First-principles data

Q: What does r2SCAN+rVV10 give for the reaction Hf(NMe2)4 → Hf(NMe2)3* + NMe2* (Hf(NMe2)4 = tetrakis(dimethylamido)hafnium) at a full inhibitor layer of 1,2,4-triazole (bound by triazole → C2H3N3*; 3.8 per nm²) on clean (0001) surface of ruthenium (1.57 nm² cell) (remark: an unconfirmed saddle; the inhibitors move aside, over an unknown barrier)?
A: The Bader charge on the reacting Ru atom in the transition state is 0.20 e, the Bader charge on the reacting Hf atom in the transition state is 2.48 e and the Bader charge on the reacting N atom in the transition state is -1.10 e.